Calculated properties

Q: What does PBE give for tetragonal TlGaSb2 (thallium gallium antimonide) in P4/mmm, no. 123 (remark: doubtful: it includes the strain energy of another functional's geometry)?
A: The formation energy is 0.1 eV/atom.

Task: estimate the PBE result for Dy3Fe20As6 in Fm-3m.
Answer: formation energy 0.0 eV/atom

Task: estimate the PET-OMat-S (machine-learned potential) result for tetragonal ordered Cd0.2Mg0.8Se in I-4m2, no. 119.
Answer: formation energy -1.1 eV/atom

Q: What does PBEsol give for VMnB in Fmmm?
A: The formation energy is -0.5 eV/atom.

Task: estimate the r2SCAN result for ZrTiN2 in C2/m (remark: doubtful: it includes the strain energy of another functional's geometry).
Answer: formation energy -1.9 eV/atom

Task: estimate the PBEsol result for tetragonal VWMo2Si8 (vanadium tungsten molybdenum silicide) in I-4m2, no. 119.
Answer: formation energy -0.5 eV/atom

Task: estimate the PBE result for monoclinic La2Mn3Si2 (lanthanum manganese silicide) in P21/c, no. 14.
Answer: formation energy -0.3 eV/atom

Task: estimate the PET-OMat-S (machine-learned potential) result for trigonal Ti2Nb3CrN6 (titanium niobium chromium nitride) in P3m1, no. 156.
Answer: formation energy -1.1 eV/atom

Task: estimate the PBE+D3(BJ) result for PbOS in P4/nmm.
Answer: formation energy -0.3 eV/atom

Task: estimate the SevenNet-0 (machine-learned potential) result for monoclinic InGa2Sb3 (indium gallium antimonide) in Cm, no. 8 (ordered, space group Cm, 44% unlike pairs).
Answer: formation energy -0.1 eV/atom

Task: estimate the rVV10 result for ScGe2SbSe5 in P3m1.
Answer: formation energy -0.6 eV/atom

Task: estimate the PET-MAD-S 1.6 (machine-learned potential) result for LaCuGa3 in I-4m2.
Answer: formation energy -0.6 eV/atom

Task: estimate the PW91 result for NiTi2S2Se2 in C2/m (remark: doubtful: it includes the strain energy of another functional's geometry).
Answer: formation energy -1.1 eV/atom

Task: estimate the PBEsol result for rhombohedral Cr2Se3 (dichromium triselenide) in R-3, no. 148.
Answer: formation energy -0.5 eV/atom
Measurements on Cr2Se3 (phase not stated) find a formation enthalpy of -268 kJ/mol (derived from transport rate data, chemical transport rates).

Q: What does rev-vdW-DF2 give for monoclinic ordered W0.5Mo0.5Se0.25S1.75 in Cm, no. 8 (remark: doubtful: it includes the strain energy of another functional's geometry)?
A: The formation energy is -0.9 eV/atom.

Q: What does PBE+D3(BJ) give for cubic zinc telluride?
A: The formation energy is -0.4 eV/atom.
In experiments on ZnTe (F-43m), the formation enthalpy is -119.3 kJ/mol, or -0.6182 eV/atom (298 K).

Q: What does LDA give for orthorhombic ZrTaTi2Si4 (zirconium tantalum titanium silicide) in Pmm2, no. 25 (remark: doubtful: it includes the strain energy of another functional's geometry)?
A: The formation energy is -0.5 eV/atom.

Task: estimate the PBE result for orthorhombic Ba3NiAgHg9 intermetallic in Pmm2, no. 25.
Answer: formation energy -0.3 eV/atom

Task: estimate the PBE+U result for monoclinic Rb2K2Mn3O6 (rubidium potassium manganese oxide) in C2/m, no. 12.
Answer: formation energy -1.8 eV/atom

Task: estimate the PBEsol result for 57R-SiC in R3m.
Answer: formation energy -0.3 eV/atom
As measured, SiC (β, cubic, F-43m) has a formation enthalpy of -65.3 kJ/mol (298 K).

Q: What does PBE give for orthorhombic W2MoO9 (tungsten molybdenum oxide) in Cmmm, no. 65?
A: The formation energy is -2.1 eV/atom.

Task: estimate the LDA result for Sr2HfTiO6 in Amm2 (started as Cm) (remark: doubtful: it includes the strain energy of another functional's geometry).
Answer: formation energy -3.6 eV/atom

Task: estimate the PBE result for rhombohedral ordered In0.2Ga0.8As in R3m, no. 160.
Answer: formation energy -0.3 eV/atom

Q: What does PBEsol give for HfSnW2N4O4 in Cm?
A: The formation energy is -1.4 eV/atom.

Task: estimate the PBE result for monoclinic MnCoNi6 intermetallic in C2/m, no. 12.
Answer: formation energy 0.0 eV/atom

Q: What does PET-MAD-S 1.6 (machine-learned potential) give for trigonal Cs2ZrF6 (cesium hexafluorozirconate) in P-3m1, no. 164?
A: The formation energy is -3.7 eV/atom.

Q: What does PBE give for monoclinic CoNiSi2 (cobalt nickel silicide) in P21, no. 4 (remark: doubtful: it includes the strain energy of another functional's geometry)?
A: The formation energy is -0.5 eV/atom.

Task: estimate the r2SCAN result for rock salt lanthanum phosphide in Fm-3m, no. 225 (remark: doubtful: it includes the strain energy of another functional's geometry).
Answer: formation energy -1.8 eV/atom
As measured, LaP (Fm-3m) has a formation enthalpy of -72.2 kcal/mol (NaCl type).

Task: estimate the PBEsol result for KLiS2 in P63/mmc.
Answer: formation energy -0.9 eV/atom

Q: What does PBEsol give for YInAl2N4 in Pmmm?
A: The formation energy is -0.8 eV/atom.

Task: estimate the r2SCAN result for Ca2AsCl in P3m1 (remark: doubtful: it includes the strain energy of another functional's geometry).
Answer: formation energy -1.9 eV/atom

Q: What does PBEsol give for tetragonal Hf5CN4 in I4/m, no. 87?
A: The formation energy is -1.8 eV/atom.